rev-vdW-DF2 gives Cu(dmap) adsorbed on Al/Cu-terminated θ-CuAl2(101) (dmap: 1-dimethylamino-2-propoxide) (remark: this method missed its lab check) a formation energy referenced to solid Cu and gas-phase CH4, H2O, NH3 and H2 of 2.56 eV.

rev-vdW-DF2 predicts that COOH on Rh(111) in the presence of preadsorbed Cp (1.9 × 10¹⁴ cm⁻²) (lateral cell area: 1.57 nm²) (remark: this method missed its lab check on clean surfaces) has a formation energy (gas-phase references: H2O, CH4, H2) of 1.07 eV.

HISS predicts that interstitial O near the interface of monoclinic ZrO2(001) on amorphous SiO2 (3.6 Å into the monoclinic ZrO2 from interface 1, bonded to 1 O + 3 Zr at charge +2, bonded to 3 Zr at charge -2, Fermi level at the VBM of monoclinic ZrO2, against O2 molecules) (remark: one site in one model; the defect moves or rebonds away from this site; not checked against measurements) has a ΔEf, charge state 0 of 1.56 eV.

r²SCAN predicts that a missing aluminum atom near the interface of Al0.25Ga0.75N coherently grown on GaN(0001) (4.2 Å into the Al0.25Ga0.75N from interface 1, the Ga face, (0001), of GaN against Al0.25Ga0.75N, at a site bonded to 4 N, Fermi level at the VBM of GaN, against fcc Al) (remark: one site in one model; not checked against measurements) has a ΔEf, charge state 0 of 9.35 eV, a ΔEf, charge state -1 of 10.34 eV, a ΔEf, charge state -2 of 11.71 eV and a ΔEf, charge state -3 of 13.38 eV.

r²SCAN predicts that interstitial H near the Si(111)/Si3N4 interface (d = 0.8 Å from interface 2 into the a-Si3N4, q = +1: bonded to 1 N, q = -1: bonded to 1 Si, Fermi level at the valence-band maximum of Si, relative to H2 molecules) (remark: one site in one model; the H stays a proton, with its electrons on the stack's own atoms; not checked against measurements) has a ΔEf, charge state 0 of 0.48 eV.

r2SCAN+rVV10//rev-vdW-DF2 gives CHCHCHCHC adsorbed on the (110) facet of Mo5Si3 with Si as the terminating layer (remark: the same calculation in rev-vdW-DF2 missed its lab check) a ΔE_form (ref. CH4(g) and H2(g)) of 6.12 eV.

r2SCAN+rVV10//rev-vdW-DF2 predicts that IrO(chd) adsorbed on Ir(100) (chd: 1,3-cyclohexadiene) (remark: the same calculation in rev-vdW-DF2 missed its lab check) has an energy of formation from Ir(s), CH4(g), H2O(g) and H2(g) of 5.51 eV.

DD-PBE0 gives interstitial H in amorphous In-Si-Zn oxide (In:Si:Zn = 3:1:2) (mean over sites, Fermi level at the conduction band minimum, against ½H2) (remark: a learned potential made the glass; not checked against measurements) a ΔEf (charge +1) of -0.26 eV and a DFE in charge state -1 (hydride only in charge state -1) of 0.50 eV.

HISS predicts that interstitial O2 in amorphous In-Zn-O (In:Zn = 1:1) (at a site beside a void where it rests at charge 0 as a triplet O2 molecule, with O bonded to no metal, and O bonded to In at 2.41 Å, In at 2.62 Å, Fermi level at the conduction band minimum, against O2 gas) (remark: a learned potential made the glass; not checked against measurements, and a related check on crystals missed; without dispersion; one site in one model) has a ΔEf (charge 0) of 1.38 eV, a ΔEf (charge -1) of 0.02 eV and a ΔEf (charge -2) of -0.30 eV.

HISS gives one added water molecule, intact or split into two hydroxyls, in amorphous In-Ga oxide (In:Ga = 1:5) (at a site beside a void where it rests at charge 0 as two hydroxyls, with O bonded to Ga at 1.92 Å, In at 2.15 Å, and O bonded to Ga at 1.95 Å, In at 2.18 Å, Fermi level at the conduction band minimum, against water vapour) (remark: a learned potential made the glass; not checked against measurements, and a related check on crystals missed; without dispersion; one site in one model; includes a lasting rearrangement of the glass) a ΔEf (charge 0) of -0.68 eV.

r2SCAN+rVV10//rev-vdW-DF2 gives CH3CCHCCH2 adsorbed on Al-terminated NiAl(100) (remark: the same calculation in rev-vdW-DF2 missed its lab check) a ΔE_form (ref. CH4(g) and H2(g)) of 4.34 eV.

r2SCAN+rVV10//rev-vdW-DF2 gives SiHI2 adsorbed on Ni/Si-terminated NiSi(111) precovered with 6.9 Cl per nm² (1.16 nm² cell) (remark: the same calculation in rev-vdW-DF2 missed its lab check on clean surfaces) a formation energy (gas-phase references: HI, SiH4, H2) of -1.73 eV.

r²SCAN predicts that the Ga_Si defect near the interface of Si3N4 with the polar faces of Al0.25Ga0.75N (1.7 Å into the amorphous Si3N4 from interface 1, the metal face, (0001), of Al0.25Ga0.75N against Si3N4, at a site bonded to 4 N, Fermi level at the VBM of Al0.25Ga0.75N, against α-Ga and Si) (remark: one site in one model; not checked against measurements) has a ΔEf, charge state 0 of 3.54 eV and a ΔEf, charge state -1 of 4.02 eV.

r2SCAN+rVV10//rev-vdW-DF2 gives atomic H adsorbed on Ru(10-15) precovered with 2.2 tmm per nm² (1.35 nm² cell, tmm: trimethylenemethane) (remark: the same calculation in rev-vdW-DF2 missed its lab check on clean surfaces; the layer rearranges into a lower form than its reference; the layer has a lower arrangement that the search missed; the search may have missed a lower arrangement of the layer) a formation energy relative to H2(g) of -0.78 eV and a ΔΔE_ads vs. clean surface (positive = weaker binding) of -0.03 eV.

HISS gives substitutional S on the O site near the interface of amorphous Al2O3 on monolayer MoS2 (6.6 Å into the amorphous Al2O3 from interface 1, at a site bonded to 3 Al, Fermi level at the VBM of monolayer MoS2, against orthorhombic S8 and O2 molecules) (remark: one site in one model; not checked against measurements) a ΔEf, charge state +1 of 4.15 eV and a ΔEf, charge state 0 of 4.15 eV.

HSE06 predicts that one H sitting in an O vacancy of amorphous Ga-Zn oxide having Ga:Zn = 5:1 (mean across 5 sites, each next to 2 Ga and 1 Zn, Fermi level at the bottom of the conduction band, with respect to ½O2 and ½H2) (remark: a learned potential made the glass; not checked against measurements; at some sites another trap is over 1 eV lower) has a ΔEf (charge -1) of 4.19 eV.

DD-PBE0 gives Cl_i in a-Ga-Zn-O (Ga:Zn = 2:1) (for EF at the CB minimum and ½Cl2 as the reservoir, at the position where Cl settles at charge -1 as chloride, with bond distances to Zn of 2.28, 2.71 and 2.82 Å) (remark: a learned potential made the glass; not checked against measurements; one site in one model) a ΔEf (charge -1) of -2.00 eV.

optB88-vdW//rev-vdW-DF2 predicts that Mo(PhMe) adsorbed on Mo(110) precovered with 9.1 O per nm² (lateral cell area: 1.75 nm²) (remark: the same calculation in rev-vdW-DF2 missed its lab check on clean surfaces) has an E_form (ref. Mo(s), CH4(g), H2(g)) of 5.93 eV.

HSE06 predicts that interstitial Ga near the interface of amorphous SiO2 on amorphous InGaZnO4 (model 2) (2.3 Å into the amorphous SiO2 from interface 2, bonded to 5 O at charge +3, bonded to 1 O at charge +1, Fermi level at the VBM of amorphous InGaZnO4, against α-Ga) (remark: one site in one model; a hybrid's energy for a metal is a doubtful reference; not checked against measurements) has a ΔEf, charge state +1 of -2.18 eV.

HISS gives interstitial H near the interface of SiO2 on 4H-SiC(11-20) (6.8 Å into the 4H-SiC from interface 1, bonded to 1 C + 1 Si at charge +1, bonded to 4 Si at charge -1, Fermi level at the VBM of 4H-SiC, against H2 molecules) (remark: one site in one model; its depth differs with its charge; not checked against measurements) a ΔEf, charge state -1 of 4.69 eV.

HSE06 gives V_O near the a-HfO2/a-Al2O3 interface (distance to interface 1 = 1.9 Å, in a-Al2O3, Al coordination number 3, EF − E_VBM(a-HfO2) = 0, μ from the O2 molecule) (remark: one site in one model; not checked against measurements) a ΔEf, charge state +1 of 2.50 eV and a ΔEf, charge state 0 of 5.96 eV.

HISS gives a V_O defect in the vicinity of the interface between a-Al2O3 and the (11-20) surface of ZnO (within amorphous Al2O3 at 2.1 Å from interface 1, bonded neighbors of site: 3 Al, EF − EV(ZnO) = 0, vs. molecular O2) (remark: one site in one model; not checked against measurements) a ΔEf, charge state 0 of 6.84 eV.

HSE06+D3(BJ) gives interstitial hydrogen close to the interface of a-HfO2 on 1L WS2 (5.6 Å into the amorphous HfO2 from interface 2, bonded to 1 O at charge +1, bonded to 3 Hf at charge -1, Fermi level at the VBM of monolayer WS2, against H2 molecules) (remark: one site in one model; not checked against measurements) a ΔEf, charge state -1 of 3.02 eV.

HSE06 predicts that interstitial Ge near the interface of HfO2/SiO2 on Si0.75Ge0.25(001) strained to Si (7.0 Å into the Si0.75Ge0.25 from interface 4, the lower (001) face of Si0.75Ge0.25 against SiO2, bonded to 2 Ge + 4 Si at charge +2, bonded to 3 Si at charge -2, Fermi level at the VBM of Si0.75Ge0.25, against Ge) (remark: one site in one model; not checked against measurements) has a ΔEf, charge state +2 of 3.27 eV, a ΔEf, charge state +1 of 3.84 eV, a ΔEf, charge state 0 of 3.91 eV and a ΔEf, charge state -1 of 4.80 eV.